Relaxed structures from a DFT study of interstitial H in amorphous Al-Sn-Zn oxide (Al:Sn:Zn = 1:2:4)

They can include metastable forms and reference structures, such as a clean host or a free molecule. Learned potentials proposed many of the starting structures, and made any amorphous part.

A periodic cell (Al10HO95Sn20Zn40, charge -1), relaxed in r2SCAN:
166
Lattice="12.6336 0 0 0 12.6336 0 0 0 12.6336" pbc="T T T"
O 12.365 12.323 0.056
H 7.387 7.802 0.155
O 2.579 11.179 0.254
O 7.352 6.856 0.39
Al 7.172 10.69 0.419
Zn 8.264 0.705 0.526
O 4.519 6.572 0.53
O 1.929 1.524 0.633
Zn 1.763 9.384 0.642
O 4.821 0.227 0.683
O 4.782 3.604 0.663
O 10.384 6.771 0.674
O 0.888 7.786 0.685
O 5.604 9.935 0.657
O 11.785 2.712 1.008
O 1.081 4.621 1.028
Sn 6.776 3.295 1.199
O 8.332 4.676 1.265
Sn 9.726 8.628 1.417
Sn 1.281 12.316 1.386
Zn 4.037 1.819 1.505
Zn 10.017 3.414 1.515
Zn 4.862 8.165 1.488
Sn 4.225 11.082 1.564
O 8.37 2.18 1.769
Zn 4.225 5.136 1.795
Zn 1.274 6.325 1.765
O 7.855 11.741 1.772
Sn 0.929 2.832 1.955
O 3.318 9.3 2.129
O 10.516 10.529 2.068
O 0.739 10.525 2.16
Zn 7.325 6.354 2.398
O 2.886 2.851 2.609
O 0.441 0.879 2.747
O 5.855 2.027 2.673
O 6.076 4.684 2.721
O 3.001 12.209 2.74
O 10.16 0.678 2.926
Zn 6.477 0.216 3.039
O 5.95 7.716 3.032
O 11.389 8.299 3.002
Al 11.974 10.037 3.141
O 5.545 11.108 3.203
Sn 9.255 11.553 3.284
O 10.36 3.599 3.572
O 3.509 5.482 3.592
O 1.257 6.78 3.606
Al 11.695 0.48 3.731
Zn 8.957 2.081 3.737
Zn 2.193 9.737 3.691
O 0.683 3.671 3.773
Zn 6.478 9.424 3.847
Al 5.97 3.347 3.914
O 8.408 6.643 4.036
Zn 9.365 8.313 4.046
Zn 9.578 5.233 4.262
O 11.371 11.428 4.27
O 8.002 0.26 4.407
Sn 2.756 3.561 4.434
Zn 5.185 6.419 4.376
O 8.388 10.057 4.37
Zn 4.114 12.035 4.376
O 7.622 3.348 4.531
Sn 12.328 7.452 4.638
O 0.467 9.468 4.56
Al 11.819 3.545 4.715
Al 2.413 6.415 4.935
O 11.798 1.652 4.99
O 4.672 3.255 5.04
O 5.359 0.566 5.178
O 11.387 5.445 5.167
O 3.477 10.412 5.196
O 3.771 7.443 5.403
O 10.708 8.218 5.494
O 2.306 1.925 5.591
O 6.219 8.622 5.7
O 2.369 4.89 5.807
O 6.275 5.555 5.798
Al 6.964 0.409 5.876
O 1.109 7.152 6.088
Zn 12.108 10.77 6.061
Zn 4.216 1.705 6.288
Sn 4.364 9.034 6.424
O 0.848 12.111 6.373
Sn 0.506 1.459 6.545
O 9.722 3.312 6.534
O 12.429 3.492 6.454
Sn 7.688 3.913 6.472
Zn 8.25 10.364 6.452
Sn 7.344 7.061 6.581
O 8.784 5.621 6.737
O 7.352 1.871 6.767
Zn 2.437 11.223 6.831
O 10.229 10.659 7.045
O 7.012 11.688 6.962
O 8.545 8.554 7.106
Sn 10.981 4.853 7.239
Zn 1.709 4.167 7.399
Al 1.275 8.222 7.434
Sn 10.537 8.572 7.444
O 2.631 9.338 7.438
O 12.516 9.305 7.504
O 3.759 12.431 7.592
Zn 9.977 1.828 7.699
O 11.63 0.936 7.868
O 11.063 6.716 7.958
O 4.552 2.344 8.13
O 1.576 2.166 8.218
O 5.252 9.609 8.151
O 6.668 4.026 8.264
Zn 5.563 11.585 8.398
O 0.219 4.834 8.534
O 6.561 7.002 8.473
Zn 6.724 2.035 8.611
Zn 4.676 4.329 8.575
O 2.938 4.984 8.694
Zn 10.56 11.208 8.834
Sn 3.259 1.094 9.066
O 10.314 4.342 9.138
O 1.36 7.58 9.056
O 8.795 1.78 9.233
Al 6.052 8.509 9.318
Zn 0.121 3.125 9.435
O 10.684 8.995 9.418
O 6.477 0.406 9.589
Zn 12.5 0.51 9.618
Zn 7.112 5.467 9.599
Zn 0.133 9.433 9.625
Zn 10.769 6.225 9.827
Sn 1.466 5.699 9.933
O 7.397 9.396 9.914
O 12.175 11.299 9.89
Zn 2.867 8.358 10.246
O 1.722 0.565 10.32
O 4.17 12.03 10.256
Zn 8.383 0.103 10.364
O 11.574 2.073 10.498
O 5.282 5.188 10.533
O 4.807 8.003 10.482
O 9.567 11.222 10.538
Sn 9.641 3.046 10.585
O 9.176 7.043 10.689
O 4.029 2.019 10.848
Sn 9.141 9.149 10.764
O 1.228 3.82 10.939
O 8.077 4.442 10.937
O 1.647 9.675 10.853
Zn 2.41 11.419 10.921
O 12.338 6.142 10.993
O 2.715 6.549 11.183
Sn 5.472 0.493 11.397
Zn 5.184 3.52 11.386
Al 4.445 6.506 11.407
Zn 2.109 2.223 11.509
Zn 11.393 11.002 11.73
O 9.478 1.352 11.838
O 7.14 12.062 11.952
O 6.594 2.171 12.051
O 10.407 4.253 12.08
Zn 12.384 4.461 12.225
O 10.823 9.186 12.175
Sn 8.958 5.762 12.278
Zn 11.964 7.527 12.312
Zn 11.392 1.294 12.38
O 8.257 9.404 12.611

A periodic cell (Al10HO95Sn20Zn40, charge -1), relaxed in HSE06:
166
Lattice="12.6336 0 0 0 12.6336 0 0 0 12.6336" pbc="T T T"
O 12.338 12.314 0.073
H 7.418 7.781 0.169
O 2.548 11.162 0.267
O 7.392 6.838 0.408
Al 7.165 10.695 0.422
Zn 8.261 0.716 0.534
O 4.536 6.596 0.505
O 1.878 1.523 0.63
O 4.778 0.239 0.669
O 4.798 3.618 0.685
O 10.391 6.767 0.664
O 0.889 7.779 0.656
O 5.587 9.964 0.656
Zn 1.76 9.371 0.77
O 1.045 4.604 1.034
O 11.745 2.7 1.05
Sn 6.781 3.288 1.22
O 8.346 4.632 1.228
Sn 9.715 8.624 1.403
Sn 1.259 12.317 1.381
Zn 4.042 1.842 1.519
Zn 4.871 8.19 1.471
Zn 10.004 3.417 1.57
Sn 4.211 11.103 1.56
O 8.347 2.163 1.807
Zn 4.264 5.172 1.787
Zn 1.219 6.317 1.758
O 7.865 11.734 1.773
Sn 0.897 2.822 1.957
O 3.326 9.322 2.149
O 10.518 10.526 2.085
O 0.731 10.537 2.185
Zn 7.341 6.371 2.409
O 2.845 2.83 2.609
O 0.428 0.866 2.747
O 5.841 2.033 2.682
O 6.106 4.682 2.72
O 2.984 12.191 2.745
Zn 6.496 0.226 3.048
O 10.154 0.668 2.954
O 5.944 7.725 3.02
O 11.393 8.301 3.023
Al 11.965 10.039 3.159
O 5.541 11.126 3.185
Sn 9.257 11.548 3.279
O 10.335 3.61 3.62
O 3.506 5.481 3.573
O 1.237 6.766 3.599
Al 11.693 0.473 3.741
Zn 2.201 9.802 3.723
Zn 8.955 2.078 3.77
O 0.665 3.659 3.767
Zn 6.479 9.429 3.841
Al 5.959 3.357 3.92
O 8.419 6.665 4.027
Zn 9.389 8.323 4.049
O 11.366 11.426 4.282
O 8.001 0.247 4.416
Sn 2.736 3.561 4.416
Zn 9.579 5.26 4.38
Zn 5.171 6.437 4.376
O 8.391 10.063 4.357
Zn 4.134 12.043 4.37
O 7.596 3.331 4.558
Sn 12.34 7.467 4.641
O 0.47 9.474 4.569
Al 11.812 3.537 4.724
Al 2.407 6.41 4.913
O 11.809 1.642 4.997
O 4.644 3.26 5.019
O 5.364 0.575 5.199
O 11.41 5.446 5.197
O 3.496 10.431 5.212
O 3.749 7.454 5.389
O 10.73 8.217 5.504
O 2.3 1.937 5.589
O 6.197 8.608 5.69
O 2.361 4.889 5.781
O 6.262 5.559 5.783
Al 6.97 0.41 5.885
O 1.109 7.152 6.071
Zn 12.103 10.77 6.071
Zn 4.212 1.728 6.287
O 12.444 3.479 6.449
Sn 4.354 9.028 6.415
Zn 8.257 10.361 6.444
O 0.845 12.112 6.398
Sn 0.518 1.459 6.544
O 9.739 3.337 6.545
Sn 7.7 3.905 6.475
Sn 7.332 7.053 6.556
O 8.771 5.62 6.657
O 7.392 1.862 6.775
Zn 2.443 11.228 6.847
O 7.019 11.688 6.965
O 8.546 8.533 7.058
O 10.229 10.638 7.052
Sn 11.037 4.84 7.247
Zn 1.731 4.157 7.386
Al 1.283 8.205 7.423
Sn 10.524 8.553 7.444
O 2.626 9.33 7.413
O 12.514 9.277 7.519
O 3.758 12.429 7.619
Zn 9.989 1.847 7.704
O 11.657 0.985 7.872
O 11.024 6.699 7.956
O 4.562 2.334 8.137
O 5.245 9.595 8.132
O 1.596 2.155 8.211
O 6.686 4.023 8.247
O 6.575 6.991 8.448
Zn 5.565 11.584 8.399
O 0.23 4.83 8.514
Zn 6.753 2.028 8.61
Zn 4.686 4.317 8.576
O 2.943 4.954 8.694
Zn 10.504 11.159 8.859
O 1.41 7.526 9.011
Sn 3.271 1.098 9.073
O 10.344 4.317 9.123
O 8.818 1.785 9.246
Al 6.056 8.493 9.289
Zn 0.133 3.117 9.421
O 10.643 9.007 9.403
O 6.483 0.419 9.611
Zn 12.506 0.509 9.61
Zn 7.119 5.458 9.593
Zn 0.154 9.511 9.559
Zn 10.769 6.203 9.827
Sn 1.481 5.689 9.915
O 7.403 9.368 9.881
O 12.118 11.321 9.9
Zn 2.872 8.34 10.204
O 1.735 0.568 10.309
O 4.187 12.056 10.268
Zn 8.381 0.122 10.39
O 11.587 2.074 10.51
O 5.293 5.179 10.529
O 4.819 7.99 10.454
Sn 9.665 3.047 10.585
O 9.523 11.206 10.559
O 9.186 7.036 10.702
O 1.681 9.705 10.718
O 4.03 2.027 10.85
Sn 9.12 9.133 10.767
O 1.233 3.824 10.923
O 8.113 4.443 10.919
Zn 2.439 11.422 10.93
O 12.358 6.155 10.967
O 2.73 6.535 11.16
Sn 5.472 0.51 11.406
Zn 5.175 3.527 11.412
Al 4.454 6.508 11.385
Zn 2.102 2.216 11.505
Zn 11.349 11.01 11.734
O 9.472 1.369 11.843
O 10.433 4.264 12.046
O 7.121 12.079 11.976
O 6.583 2.177 12.082
Zn 12.394 4.479 12.2
O 10.79 9.185 12.174
Sn 8.98 5.746 12.276
Zn 11.955 7.536 12.29
Zn 11.392 1.308 12.392
O 8.22 9.393 12.597

A periodic cell (Al10O95Sn20Zn40), relaxed in r2SCAN:
165
Lattice="12.6336 0 0 0 12.6336 0 0 0 12.6336" pbc="T T T"
O 12.361 12.302 0.028
O 2.599 11.114 0.23
Al 7.269 10.745 0.392
O 4.794 6.544 0.463
Zn 8.19 0.842 0.562
O 1.986 1.467 0.634
O 10.782 6.778 0.566
O 4.806 0.199 0.683
O 4.69 3.627 0.667
O 1.023 7.723 0.675
Zn 1.849 9.33 0.686
O 5.726 9.94 0.653
O 11.856 2.65 0.998
O 1.159 4.544 1.017
O 7.905 4.973 1.127
Sn 10.016 8.615 1.081
Sn 6.683 3.381 1.215
O 8.363 7.478 1.165
Sn 1.279 12.255 1.337
Zn 4.995 8.171 1.416
Zn 4.026 1.829 1.452
Zn 10.128 3.345 1.54
Sn 4.268 11.04 1.541
O 8.381 2.399 1.757
Zn 4.235 5.206 1.79
Zn 1.284 6.242 1.758
O 7.818 11.844 1.77
Sn 0.974 2.761 1.96
O 10.367 10.385 2.037
O 3.39 9.252 2.088
O 0.648 10.457 2.067
Zn 7.359 6.411 2.497
O 0.446 0.802 2.722
O 5.849 2.014 2.654
O 2.876 2.69 2.7
O 10.123 0.684 2.817
O 5.976 4.661 2.826
O 2.926 11.982 2.783
Zn 6.449 0.215 3.048
O 11.137 8.268 2.992
O 5.912 7.666 3.054
Al 11.896 9.996 3.082
O 5.549 11.09 3.204
Sn 9.21 11.57 3.249
Al 11.652 0.466 3.646
O 10.299 3.658 3.588
O 3.431 5.449 3.567
O 1.197 6.729 3.582
Zn 2.179 9.874 3.611
Zn 8.928 2.103 3.715
O 0.647 3.631 3.754
Zn 6.419 9.388 3.841
Al 5.907 3.282 3.951
O 8.382 6.753 4.204
Zn 9.405 8.359 4.174
O 11.282 11.404 4.151
O 8.366 10.011 4.253
O 8.02 0.256 4.405
Zn 5.152 6.323 4.371
O 0.399 9.43 4.444
Zn 4.144 11.992 4.388
Sn 2.708 3.533 4.459
Zn 9.542 5.287 4.451
O 7.562 3.279 4.571
Sn 12.31 7.405 4.622
Al 11.786 3.522 4.701
O 11.722 1.616 4.926
Al 2.383 6.39 4.925
O 4.614 3.208 5.085
O 5.383 0.565 5.165
O 11.409 5.431 5.197
O 3.455 10.382 5.177
O 3.772 7.379 5.417
O 10.776 8.222 5.533
O 2.224 1.938 5.671
O 6.217 8.629 5.69
O 2.302 4.871 5.817
O 6.258 5.515 5.816
Al 6.987 0.396 5.882
O 1.106 7.169 6.043
Zn 12.081 10.67 5.954
Zn 4.146 1.623 6.288
O 0.773 12.044 6.289
O 12.383 3.401 6.444
Sn 4.348 9.002 6.405
Sn 0.382 1.373 6.523
Sn 7.677 3.894 6.482
Sn 7.363 7.051 6.495
Zn 8.238 10.338 6.454
O 9.724 3.337 6.587
O 8.796 5.6 6.66
O 7.478 1.806 6.819
Zn 2.387 11.2 6.802
O 7.005 11.654 6.939
O 10.253 10.621 6.959
O 8.569 8.54 7.062
Sn 11.027 4.831 7.274
Zn 1.703 3.974 7.379
Al 1.309 8.174 7.427
O 2.626 9.333 7.419
Sn 10.551 8.583 7.476
O 12.549 9.257 7.511
O 3.717 12.395 7.561
Zn 9.788 1.798 7.704
O 11.409 0.79 7.811
O 10.992 6.694 7.976
O 4.544 2.266 8.121
O 5.255 9.583 8.123
O 1.399 1.939 8.261
O 6.678 3.996 8.267
O 0.264 4.833 8.434
O 6.637 7.004 8.439
Zn 5.555 11.548 8.409
Zn 4.717 4.261 8.546
Zn 6.702 2.007 8.621
Zn 10.689 11.583 8.571
O 2.936 4.712 8.717
O 1.532 7.433 8.975
Sn 3.24 1.037 9.069
O 8.724 1.87 9.325
O 10.456 4.321 9.251
Al 6.079 8.495 9.28
O 10.744 8.932 9.434
Zn 12.472 3.318 9.523
Zn 0.134 9.56 9.522
O 6.469 0.376 9.576
Zn 0.001 0.669 9.551
Zn 7.135 5.476 9.586
O 12.259 11.425 9.72
Sn 1.544 5.61 9.893
Zn 10.735 6.32 9.864
O 7.373 9.435 9.93
Zn 2.886 8.305 10.189
O 4.191 11.988 10.23
O 9.652 11.309 10.294
Zn 8.395 0.134 10.377
O 1.78 0.531 10.409
O 4.827 7.971 10.43
O 11.509 2.038 10.506
O 5.318 5.154 10.492
Sn 9.588 3.102 10.687
Sn 9.171 9.289 10.661
O 1.639 9.629 10.737
O 4.038 1.995 10.849
O 9.199 7.173 10.822
O 1.169 3.782 10.93
O 12.391 6.078 10.907
Zn 2.438 11.351 10.897
O 8.184 4.62 10.952
O 2.767 6.468 11.186
Sn 5.467 0.485 11.385
Zn 5.131 3.518 11.388
Al 4.5 6.481 11.361
Zn 2.09 2.214 11.505
Zn 11.467 11.089 11.505
O 9.46 1.392 11.897
O 7.164 12.122 11.935
O 11.094 9.235 12.042
O 6.568 2.197 12.098
Zn 12.261 7.593 12.075
O 10.361 4.255 12.294
Zn 12.389 4.498 12.276
Zn 11.382 1.262 12.365
Sn 9.058 5.926 12.43
O 8.619 9.765 12.563
